Within optB88-vdW//rev-vdW-DF2, the surface step Al(CH3)2Cl2* + Cu* → Al(CH3)Cl2* + Cu(CH3)* on the Al/Cu-terminated (001) surface of η2-CuAl, indexed with axes b < c < a (remark: this method puts whole depositions too far uphill) is found to have a ΔE_rxn (species adsorbed separately) of -0.50 eV.